Relaxed structures from a DFT study of Si on As's site at the Al core of the 30° Shockley partial in AlAs (F-43m)

They can include metastable forms and reference structures, such as a clean host or a free molecule. Learned potentials proposed many of the starting structures, and made any amorphous part.

The defect in the dipole's cell (Al288As287Si, charge -1), relaxed in r2SCAN:
576
Lattice="21.4726 -19.6914 0.9582 20.3661 19.6914 -0.876 0 0 16.0645" pbc="T T T"
As 12.514 9.422 -0.378
Al 14.864 10.22 -0.254
Al 28.765 10.233 -0.313
As 17.221 6.13 -0.207
As 24.18 6.135 -0.176
Al 26.489 6.947 -0.231
Al 19.544 7.012 -0.173
Si 19.513 9.411 -0.188
As 26.466 9.403 -0.234
Al 21.779 10.204 -0.183
As 14.883 12.69 -0.229
Al 17.225 13.501 -0.154
Al 24.144 13.501 -0.176
Al 24.252 3.681 -0.12
As 21.849 12.683 -0.145
As 17.276 15.968 -0.064
As 24.176 15.963 -0.099
Al 15.235 0.416 0.037
Al 22.068 0.403 0.027
Al 19.609 16.802 -0.041
As 12.991 -0.464 0.126
Al 26.909 -2.861 0.223
Al 13.013 -2.925 0.281
As 29.343 -6.952 0.382
As 31.694 -3.598 0.37
Al 10.741 -6.31 0.466
Al 31.675 -6.084 0.474
As 10.777 -3.898 0.472
As 8.401 -7.015 0.594
Al 6.103 -2.898 0.712
Al 34.051 -2.821 0.827
As 6.151 -0.424 0.852
Al 3.91 0.443 0.959
As 41.28 -0.422 1.065
Al 38.98 0.41 1.129
As 34.212 -0.375 1.225
As 4.236 2.888 1.207
Al 6.595 3.688 1.272
As 6.653 6.149 1.373
Al 34.544 3.749 1.476
As 34.585 6.2 1.512
As 32.237 3.021 1.634
Al 9 6.938 1.553
Al 11.349 10.265 1.607
As 11.44 2.821 1.664
As 13.708 6.142 1.707
Al 29.951 7.007 1.657
As 29.94 9.454 1.677
As 9.597 -0.614 1.758
Al 13.765 3.686 1.78
Al 27.721 3.683 1.827
As 20.706 6.119 1.839
As 27.661 6.144 1.769
Al 16.047 6.966 1.777
Al 23.012 6.956 1.834
As 16.019 9.422 1.777
As 23.004 9.41 1.818
Al 18.38 10.212 1.771
Al 25.305 10.212 1.788
As 25.301 12.673 1.814
As 30.08 -0.43 1.918
As 18.458 2.861 1.889
As 25.418 2.859 1.892
Al 20.78 3.68 1.908
As 18.358 12.69 1.868
Al 20.681 13.5 1.861
Al 23.056 16.801 1.936
As 23.255 -0.423 2.037
Al 25.56 0.404 2.003
As 20.74 15.968 1.96
As 16.304 -0.415 2.101
Al 11.786 0.407 2.054
Al 18.608 0.414 2.053
As 18.76 -16.816 2.208
Al 21.074 -15.987 2.17
As 21.143 -13.526 2.247
As 21.08 -3.691 2.18
Al 16.438 -2.87 2.21
Al 23.398 -2.875 2.182
Al 16.526 -12.689 2.308
Al 23.465 -12.707 2.255
As 16.531 -10.233 2.333
As 23.49 -10.246 2.282
Al 18.844 -9.42 2.286
Al 25.818 -9.431 2.325
As 18.822 -6.963 2.268
As 25.812 -6.971 2.296
Al 21.139 -6.147 2.25
As 14.139 -3.706 2.309
As 28.099 -3.689 2.271
Al 30.424 -2.832 2.306
Al 32.213 0.668 2.301
Al 14.18 -6.165 2.352
Al 28.142 -6.147 2.366
Al 9.563 -3.016 2.398
As 30.494 -10.276 2.468
Al 11.893 -9.452 2.466
As 11.88 -7.003 2.497
As 32.842 -6.946 2.513
Al 7.236 -6.208 2.614
Al 35.192 -6.163 2.725
As 7.255 -3.755 2.67
Al 7.501 0.416 2.739
As 35.243 -3.699 2.815
Al 37.598 -2.887 2.909
As 2.843 -0.423 2.976
Al 0.55 0.418 3.033
As 37.82 -0.429 3.114
Al 35.518 0.373 3.214
As 7.818 2.827 3.266
As 35.665 2.857 3.444
Al 33.43 6.996 3.541
Al 10.188 3.595 3.605
As 10.18 6.078 3.591
As 12.504 9.419 3.644
Al 31.142 3.823 3.675
As 31.102 6.257 3.662
Al 12.513 6.944 3.691
Al 28.782 10.244 3.702
As 14.945 2.861 3.829
As 28.887 2.859 3.824
As 17.216 6.139 3.806
As 24.192 6.135 3.836
Al 19.548 6.959 3.833
Al 26.5 6.957 3.783
As 19.507 9.414 3.834
As 26.48 9.415 3.784
Al 14.845 10.231 3.758
Al 21.831 10.214 3.824
As 14.868 12.7 3.792
Al 24.157 13.502 3.836
As 21.951 2.85 3.922
Al 17.281 3.685 3.877
Al 24.255 3.68 3.894
As 21.843 12.682 3.864
Al 17.205 13.515 3.863
As 24.217 15.971 3.914
As 26.688 -0.422 4.045
Al 22.096 0.401 4.036
Al 28.993 0.381 3.963
As 17.256 15.978 3.966
Al 19.589 16.801 3.977
As 19.795 -0.42 4.053
Al 15.085 0.415 4.075
As 22.222 -16.81 4.172
Al 17.6 -15.994 4.23
Al 24.551 -15.983 4.181
As 17.608 -3.695 4.214
As 24.576 -3.698 4.212
Al 19.914 -2.872 4.18
Al 26.898 -2.869 4.246
As 12.748 -0.426 4.191
As 17.668 -13.528 4.3
As 24.626 -13.522 4.266
Al 19.982 -12.706 4.263
Al 26.96 -12.707 4.33
As 20.001 -10.244 4.291
As 26.994 -10.242 4.346
Al 22.321 -9.426 4.287
As 15.354 -6.974 4.343
As 22.306 -6.967 4.267
Al 17.662 -6.151 4.279
Al 24.632 -6.154 4.29
Al 12.957 -2.88 4.302
As 13.07 -10.252 4.442
Al 15.375 -9.428 4.353
As 29.346 -6.947 4.398
As 31.708 -3.589 4.381
Al 29.331 -9.423 4.451
Al 10.688 -6.149 4.49
Al 31.679 -6.078 4.486
As 10.646 -3.657 4.503
As 8.396 -6.993 4.609
Al 6.171 -2.901 4.723
Al 34.088 -2.852 4.828
As 6.436 -0.433 4.818
Al 4.094 0.412 4.945
Al 32.283 0.666 4.89
As 41.214 -0.422 5.095
Al 38.918 0.413 5.165
As 4.266 2.87 5.214
As 34.423 -0.442 5.259
Al 6.613 3.677 5.272
As 6.662 6.142 5.378
Al 34.568 3.755 5.477
As 34.593 6.204 5.53
Al 9.004 6.938 5.563
Al 11.343 10.269 5.625
As 11.397 2.792 5.705
As 32.28 2.998 5.654
As 13.697 6.125 5.727
Al 29.949 7.016 5.687
As 29.941 9.46 5.699
Al 13.743 3.661 5.807
Al 27.714 3.685 5.817
As 27.66 6.146 5.783
Al 23.026 6.946 5.845
Al 16.038 6.95 5.8
As 16.018 9.411 5.779
As 22.992 9.403 5.836
Al 18.357 10.22 5.832
Al 25.305 10.209 5.799
As 25.292 12.666 5.835
As 18.465 2.865 5.903
As 25.413 2.857 5.906
Al 20.784 3.681 5.917
As 20.709 6.134 5.855
As 18.364 12.685 5.868
Al 20.689 13.501 5.88
Al 23.062 16.804 5.937
As 30.277 -0.364 5.96
Al 18.625 0.414 6.036
Al 25.53 0.402 6.034
As 20.745 15.967 5.964
As 16.326 -0.418 6.053
As 23.233 -0.428 6.067
As 18.744 -16.814 6.226
Al 21.062 -15.985 6.188
As 21.077 -3.693 6.203
Al 16.439 -2.873 6.209
Al 23.394 -2.879 6.203
As 21.138 -13.524 6.264
Al 16.532 -12.686 6.324
Al 23.46 -12.699 6.272
As 23.49 -10.239 6.298
Al 18.846 -9.419 6.305
Al 25.82 -9.424 6.343
As 18.821 -6.962 6.291
As 25.82 -6.961 6.312
Al 21.138 -6.149 6.27
As 14.142 -3.712 6.286
As 28.124 -3.668 6.283
Al 30.453 -2.795 6.318
Al 11.657 0.394 6.272
As 16.534 -10.23 6.354
Al 11.896 -9.455 6.45
As 11.884 -7.008 6.444
Al 14.185 -6.169 6.351
Al 28.152 -6.132 6.381
As 30.492 -10.277 6.483
As 32.836 -6.943 6.531
Al 7.231 -6.221 6.641
Al 9.535 -3.012 6.635
As 7.231 -3.772 6.724
Al 35.182 -6.157 6.753
As 35.227 -3.694 6.858
Al 37.579 -2.875 6.939
As 2.871 -0.417 6.92
Al 0.572 0.418 7.002
Al 7.367 0.44 6.961
As 37.767 -0.415 7.175
As 9.54 -0.605 7.257
Al 35.467 0.436 7.303
As 7.78 2.86 7.303
As 35.664 2.895 7.473
Al 10.167 3.613 7.636
As 10.174 6.091 7.609
Al 33.426 7.004 7.555
Al 31.122 3.76 7.666
As 31.113 6.211 7.668
Al 12.511 6.948 7.709
As 12.511 9.422 7.655
Al 28.768 10.234 7.719
As 14.968 2.863 7.843
As 28.855 2.883 7.83
As 17.219 6.146 7.826
Al 26.497 6.944 7.801
As 19.513 9.411 7.846
As 26.467 9.401 7.798
Al 14.854 10.229 7.778
As 14.877 12.695 7.804
Al 29.029 0.433 7.913
As 21.947 2.854 7.938
Al 17.291 3.694 7.893
Al 24.258 3.675 7.912
As 24.187 6.131 7.856
Al 19.548 6.954 7.859
Al 21.835 10.217 7.85
As 21.832 12.679 7.886
Al 17.213 13.508 7.879
Al 24.145 13.492 7.856
As 24.169 15.955 7.933
As 26.728 -0.414 8.032
As 17.274 15.972 7.969
Al 19.608 16.802 7.991
As 19.759 -0.415 8.078
Al 15.24 0.422 8.07
Al 22.07 0.401 8.059
As 22.228 -16.811 8.178
Al 24.559 -15.985 8.184
As 17.59 -3.688 8.232
As 24.586 -3.694 8.226
Al 19.902 -2.868 8.197
As 12.995 -0.458 8.158
Al 17.607 -15.987 8.255
As 17.67 -13.523 8.32
As 24.628 -13.525 8.273
Al 19.984 -12.703 8.281
Al 26.964 -12.718 8.339
As 20.005 -10.242 8.308
Al 22.324 -9.425 8.305
As 22.312 -6.966 8.283
Al 24.637 -6.151 8.305
Al 17.651 -6.146 8.296
Al 13.015 -2.921 8.313
Al 26.91 -2.862 8.255
As 26.992 -10.25 8.36
Al 15.365 -9.423 8.37
As 15.339 -6.965 8.362
As 29.34 -6.951 8.415
As 31.691 -3.597 8.402
As 13.053 -10.231 8.459
Al 29.326 -9.427 8.466
Al 10.742 -6.309 8.498
Al 31.671 -6.082 8.506
As 10.779 -3.896 8.504
As 8.401 -7.014 8.626
Al 6.099 -2.904 8.744
Al 34.048 -2.819 8.859
As 6.15 -0.428 8.884
Al 3.91 0.442 8.991
As 41.28 -0.423 9.097
Al 38.98 0.413 9.161
As 4.236 2.887 9.239
As 34.211 -0.373 9.257
Al 6.595 3.687 9.304
As 6.652 6.148 9.405
Al 34.544 3.75 9.509
As 34.585 6.2 9.545
Al 8.999 6.938 9.585
Al 11.344 10.267 9.64
As 11.441 2.822 9.696
As 32.237 3.022 9.667
As 13.709 6.144 9.741
Al 29.954 7.007 9.689
As 29.943 9.453 9.707
As 9.598 -0.614 9.79
Al 13.767 3.686 9.816
As 27.664 6.142 9.802
Al 16.046 6.96 9.826
As 16.021 9.419 9.798
Al 25.305 10.213 9.815
As 25.297 12.672 9.848
As 18.459 2.865 9.924
As 25.421 2.857 9.925
Al 20.78 3.681 9.935
Al 27.723 3.681 9.859
As 20.707 6.134 9.877
Al 23.025 6.948 9.866
As 22.992 9.405 9.857
Al 18.358 10.225 9.854
As 18.362 12.69 9.888
Al 20.687 13.501 9.91
As 30.08 -0.43 9.952
Al 25.562 0.402 10.035
As 20.739 15.967 9.992
Al 23.057 16.799 9.97
As 16.306 -0.412 10.133
As 23.257 -0.426 10.068
Al 11.787 0.408 10.086
Al 18.61 0.415 10.086
As 18.76 -16.814 10.24
Al 21.074 -15.986 10.202
As 21.08 -3.692 10.212
Al 16.439 -2.868 10.242
Al 23.399 -2.877 10.214
As 21.143 -13.525 10.279
Al 16.526 -12.689 10.34
Al 23.465 -12.707 10.288
As 23.49 -10.246 10.315
Al 18.845 -9.42 10.318
As 18.823 -6.963 10.301
As 25.812 -6.971 10.329
Al 21.14 -6.148 10.282
As 14.14 -3.704 10.341
As 28.099 -3.689 10.304
Al 30.423 -2.831 10.34
Al 32.212 0.669 10.335
As 16.532 -10.233 10.365
Al 25.817 -9.431 10.358
Al 14.181 -6.164 10.383
Al 28.141 -6.147 10.399
Al 9.563 -3.016 10.43
As 30.491 -10.276 10.498
Al 11.896 -9.451 10.497
As 11.881 -7.002 10.529
As 32.839 -6.944 10.544
Al 7.236 -6.209 10.646
As 7.254 -3.756 10.702
Al 35.187 -6.159 10.761
As 35.24 -3.696 10.846
Al 7.5 0.415 10.77
Al 37.594 -2.881 10.941
As 2.842 -0.425 11.008
As 37.818 -0.425 11.145
Al 0.55 0.418 11.066
Al 35.516 0.375 11.246
As 7.818 2.826 11.297
As 35.664 2.859 11.477
Al 10.188 3.595 11.638
As 10.18 6.078 11.622
Al 33.43 6.996 11.573
Al 31.142 3.824 11.708
As 31.102 6.258 11.695
Al 12.513 6.944 11.727
As 12.505 9.419 11.668
Al 28.782 10.244 11.729
As 17.215 6.14 11.848
Al 26.5 6.957 11.813
As 26.48 9.414 11.809
Al 14.844 10.231 11.799
As 14.869 12.7 11.82
As 21.95 2.85 11.948
As 14.945 2.861 11.864
As 28.887 2.859 11.857
Al 17.28 3.685 11.916
Al 24.255 3.68 11.925
As 24.191 6.135 11.872
Al 19.547 6.96 11.887
As 19.507 9.415 11.856
Al 21.831 10.214 11.878
As 21.843 12.683 11.906
Al 17.206 13.515 11.902
Al 24.157 13.501 11.875
As 24.217 15.971 11.948
Al 28.992 0.382 11.996
As 17.255 15.979 11.989
Al 19.589 16.801 12.013
As 19.795 -0.42 12.085
As 26.688 -0.422 12.078
Al 15.085 0.415 12.109
Al 22.096 0.401 12.064
As 22.222 -16.81 12.204
Al 24.552 -15.983 12.213
As 17.608 -3.696 12.246
As 24.576 -3.698 12.245
Al 19.914 -2.872 12.211
As 12.748 -0.426 12.223
Al 17.6 -15.994 12.263
As 17.668 -13.528 12.333
As 24.626 -13.522 12.298
Al 19.982 -12.705 12.295
As 20.001 -10.243 12.324
Al 22.321 -9.426 12.32
As 22.306 -6.967 12.299
Al 17.662 -6.151 12.311
Al 24.632 -6.154 12.323
Al 12.957 -2.88 12.334
Al 26.898 -2.868 12.279
Al 26.96 -12.707 12.362
As 26.994 -10.242 12.379
Al 15.375 -9.428 12.385
As 15.354 -6.974 12.375
As 29.346 -6.947 12.431
As 31.708 -3.589 12.414
As 13.07 -10.252 12.474
Al 29.331 -9.423 12.484
Al 10.688 -6.149 12.522
Al 31.679 -6.078 12.521
As 10.646 -3.656 12.534
As 8.396 -6.993 12.641
Al 6.171 -2.901 12.756
Al 34.088 -2.851 12.863
As 6.436 -0.433 12.85
Al 32.283 0.667 12.924
Al 4.094 0.412 12.977
As 41.213 -0.423 13.127
Al 38.917 0.413 13.197
As 4.266 2.87 13.246
As 34.423 -0.441 13.291
Al 6.613 3.678 13.303
As 6.662 6.142 13.409
Al 34.567 3.755 13.51
As 34.593 6.204 13.563
Al 9.005 6.937 13.595
As 11.395 2.791 13.736
As 32.28 2.999 13.687
Al 29.945 7.017 13.72
As 29.937 9.461 13.729
Al 11.349 10.267 13.657
Al 13.741 3.66 13.842
Al 27.711 3.687 13.849
As 13.696 6.123 13.759
As 27.656 6.147 13.816
Al 16.038 6.956 13.848
As 16.014 9.414 13.799
Al 25.305 10.207 13.826
As 18.464 2.861 13.937
As 25.41 2.86 13.939
Al 20.784 3.681 13.944
As 20.707 6.12 13.893
Al 23.014 6.955 13.877
As 23.004 9.408 13.874
Al 18.374 10.203 13.913
As 18.36 12.686 13.889
As 25.296 12.667 13.87
Al 20.683 13.497 13.928
As 30.277 -0.364 13.994
As 20.745 15.967 13.997
Al 23.061 16.805 13.971
As 16.325 -0.422 14.086
As 23.231 -0.426 14.098
Al 18.623 0.412 14.068
Al 25.528 0.404 14.067
Al 21.063 -15.985 14.22
As 21.076 -3.693 14.235
Al 16.438 -2.875 14.241
Al 23.393 -2.877 14.234
As 18.745 -16.814 14.258
As 21.138 -13.523 14.296
Al 23.46 -12.699 14.305
As 23.491 -10.239 14.331
Al 18.845 -9.419 14.338
As 18.821 -6.962 14.323
As 25.821 -6.961 14.345
Al 21.138 -6.148 14.302
As 14.141 -3.714 14.318
As 28.124 -3.668 14.316
Al 11.656 0.393 14.305
Al 16.532 -12.686 14.357
As 16.533 -10.23 14.387
Al 25.821 -9.423 14.376
Al 14.184 -6.171 14.383
Al 28.153 -6.132 14.414
Al 30.454 -2.795 14.352
As 30.496 -10.277 14.513
Al 11.893 -9.456 14.481
As 11.883 -7.008 14.476
As 32.84 -6.945 14.562
Al 7.232 -6.22 14.674
Al 9.535 -3.011 14.667
Al 35.188 -6.161 14.789
As 7.232 -3.771 14.756
As 35.229 -3.696 14.89
Al 37.583 -2.879 14.971
As 2.871 -0.415 14.952
Al 0.571 0.419 15.034
Al 7.367 0.442 14.993
As 37.768 -0.418 15.206
As 9.54 -0.605 15.29
Al 35.468 0.434 15.336
As 7.78 2.862 15.335
As 35.664 2.894 15.506
As 10.173 6.091 15.641
Al 33.424 7.004 15.587
Al 10.166 3.613 15.668
Al 31.119 3.76 15.699
As 31.11 6.212 15.7
Al 12.511 6.947 15.741
Al 29.027 0.435 15.946
As 14.96 2.852 15.875
As 28.853 2.884 15.863
Al 17.28 3.693 15.924
As 21.944 2.853 15.97
As 19.758 -0.416 16.11
As 26.726 -0.412 16.064
As 22.228 -16.811 16.21
Al 24.559 -15.985 16.216
Al 19.901 -2.869 16.229
Al 17.607 -15.987 16.287
As 24.629 -13.524 16.305
Al 19.984 -12.703 16.314
As 20.005 -10.242 16.34
Al 22.324 -9.424 16.337
As 22.312 -6.965 16.315
Al 17.65 -6.147 16.329
Al 24.636 -6.149 16.338
As 17.589 -3.689 16.264
As 24.585 -3.692 16.259
As 17.67 -13.523 16.352
Al 26.965 -12.717 16.371
As 26.995 -10.25 16.392
Al 15.363 -9.423 16.402
As 15.338 -6.966 16.395
As 13.049 -10.231 16.491
Al 29.331 -9.428 16.498
